1. EuMg2Bi2 in P-3m1: r2SCAN+rVV10 vibrational Helmholtz free energy at 50 K 22 meV atom⁻¹, vibrational Helmholtz free energy at 100 K 15 meV atom⁻¹, vibrational Helmholtz free energy at 200 K -12 meV atom⁻¹, vibrational Helmholtz free energy at 298 K -51 meV atom⁻¹, vibrational Helmholtz free energy at 600 K -213 meV atom⁻¹, vibrational Helmholtz free energy at 1000 K -487 meV atom⁻¹
2. quaternary Heusler MnFeCoSi: r2SCAN vibrational Helmholtz free energy at 50 K 49 meV atom⁻¹, vibrational Helmholtz free energy at 100 K 48 meV atom⁻¹, vibrational Helmholtz free energy at 200 K 39 meV atom⁻¹, vibrational Helmholtz free energy at 298 K 20 meV atom⁻¹, vibrational Helmholtz free energy at 600 K -76 meV atom⁻¹, vibrational Helmholtz free energy at 1000 K -261 meV atom⁻¹
3. CuMg2InS4 in I-42m: r2SCAN vibrational Helmholtz free energy at 50 K 40 meV atom⁻¹, vibrational Helmholtz free energy at 100 K 37 meV atom⁻¹, vibrational Helmholtz free energy at 200 K 21 meV atom⁻¹, vibrational Helmholtz free energy at 298 K -5 meV atom⁻¹, vibrational Helmholtz free energy at 600 K -124 meV atom⁻¹, vibrational Helmholtz free energy at 1000 K -342 meV atom⁻¹
4. BaSbO2Cl in Cmcm: r2SCAN vibrational Helmholtz free energy at 50 K 44 meV atom⁻¹, vibrational Helmholtz free energy at 100 K 40 meV atom⁻¹, vibrational Helmholtz free energy at 200 K 23 meV atom⁻¹, vibrational Helmholtz free energy at 298 K -4 meV atom⁻¹, vibrational Helmholtz free energy at 600 K -126 meV atom⁻¹, vibrational Helmholtz free energy at 1000 K -345 meV atom⁻¹
5. PrBS3 in Pna2_1: r2SCAN vibrational Helmholtz free energy at 50 K 55 meV atom⁻¹, vibrational Helmholtz free energy at 100 K 52 meV atom⁻¹, vibrational Helmholtz free energy at 200 K 37 meV atom⁻¹, vibrational Helmholtz free energy at 298 K 14 meV atom⁻¹, vibrational Helmholtz free energy at 600 K -95 meV atom⁻¹, vibrational Helmholtz free energy at 1000 K -296 meV atom⁻¹
6. half-Heusler LiAlGe: r2SCAN vibrational Helmholtz free energy at 50 K 47 meV atom⁻¹, vibrational Helmholtz free energy at 100 K 45 meV atom⁻¹, vibrational Helmholtz free energy at 200 K 34 meV atom⁻¹, vibrational Helmholtz free energy at 298 K 14 meV atom⁻¹, vibrational Helmholtz free energy at 600 K -89 meV atom⁻¹, vibrational Helmholtz free energy at 1000 K -282 meV atom⁻¹
7. L12 MnZn3 in Pm-3m: r2SCAN vibrational Helmholtz free energy at 50 K 28 meV atom⁻¹, vibrational Helmholtz free energy at 100 K 25 meV atom⁻¹, vibrational Helmholtz free energy at 200 K 6 meV atom⁻¹, vibrational Helmholtz free energy at 298 K -24 meV atom⁻¹, vibrational Helmholtz free energy at 600 K -160 meV atom⁻¹, vibrational Helmholtz free energy at 1000 K -400 meV atom⁻¹
8. aluminium phosphite (Al2(HPO3)3) in P6_3/m: r2SCAN vibrational Helmholtz free energy at 50 K 130 meV atom⁻¹, vibrational Helmholtz free energy at 100 K 129 meV atom⁻¹, vibrational Helmholtz free energy at 200 K 124 meV atom⁻¹, vibrational Helmholtz free energy at 298 K 114 meV atom⁻¹, vibrational Helmholtz free energy at 600 K 56 meV atom⁻¹, vibrational Helmholtz free energy at 1000 K -66 meV atom⁻¹
9. tetragonal strontium nickel tungstate: r2SCAN+U vibrational Helmholtz free energy at 50 K 60 meV atom⁻¹, vibrational Helmholtz free energy at 100 K 58 meV atom⁻¹, vibrational Helmholtz free energy at 200 K 46 meV atom⁻¹, vibrational Helmholtz free energy at 298 K 26 meV atom⁻¹, vibrational Helmholtz free energy at 600 K -71 meV atom⁻¹, vibrational Helmholtz free energy at 1000 K -256 meV atom⁻¹
10. ordered Sr0.5Ca0.5O2 in C2: r2SCAN vibrational Helmholtz free energy at 50 K 57 meV atom⁻¹, vibrational Helmholtz free energy at 100 K 56 meV atom⁻¹, vibrational Helmholtz free energy at 200 K 46 meV atom⁻¹, vibrational Helmholtz free energy at 298 K 27 meV atom⁻¹, vibrational Helmholtz free energy at 600 K -70 meV atom⁻¹, vibrational Helmholtz free energy at 1000 K -254 meV atom⁻¹
11. Cs2PdSb2 in Cmcm: r2SCAN+rVV10 vibrational Helmholtz free energy at 50 K 12 meV atom⁻¹, vibrational Helmholtz free energy at 100 K 1 meV atom⁻¹, vibrational Helmholtz free energy at 200 K -36 meV atom⁻¹, vibrational Helmholtz free energy at 298 K -86 meV atom⁻¹, vibrational Helmholtz free energy at 600 K -282 meV atom⁻¹, vibrational Helmholtz free energy at 1000 K -602 meV atom⁻¹
12. Sr2YAgSe4 in P2/m: r2SCAN+rVV10 vibrational Helmholtz free energy at 50 K 20 meV atom⁻¹, vibrational Helmholtz free energy at 100 K 13 meV atom⁻¹, vibrational Helmholtz free energy at 200 K -15 meV atom⁻¹, vibrational Helmholtz free energy at 298 K -55 meV atom⁻¹, vibrational Helmholtz free energy at 600 K -221 meV atom⁻¹, vibrational Helmholtz free energy at 1000 K -500 meV atom⁻¹